Calculated properties

tetragonal In<sub>2</sub>Ga<sub>2</sub>BAs<sub>5</sub> [I-4m2], (100) surface, film thickness 4.0 Å; r2SCAN meta-GGA; electron affinity 4.11 eV
orthorhombic CdZnO<sub>2</sub> [Pna2<sub>1</sub>], (010) surface, film thickness 13.7 Å; HLE16; electron affinity 4.89 eV
cubic IrSbTe [P2<sub>1</sub>3], (001) surface, film thickness 6.4 Å; r2SCAN meta-GGA; electron affinity 4.46 eV
monoclinic Co<sub>2</sub>Ge<sub>3</sub>O<sub>8</sub> [C2/m], (100) surface, film thickness 9.5 Å; HSE06 hybrid DFT; electron affinity 2.26 eV
orthorhombic Cd<sub>2</sub>SeTe [Pmc2<sub>1</sub>], (110) surface, film thickness 11.5 Å; r2SCAN meta-GGA; electron affinity 4.12 eV
rhombohedral AcTlSe<sub>2</sub> [R-3m], (11-20) surface, film thickness 4.5 Å; HSE06 hybrid DFT; electron affinity 2.22 eV
monoclinic calcium metavanadate (CaV<sub>2</sub>O<sub>6</sub>) [C2/c], (110) surface, film thickness 14.0 Å; GGA-PBEsol; electron affinity 3.92 eV
ZrTiI<sub>4</sub>, Ti<sub>Zr</sub><sup>×</sup> center in a sheet, 36-atom supercell; HLE16; electron affinity 5.37 eV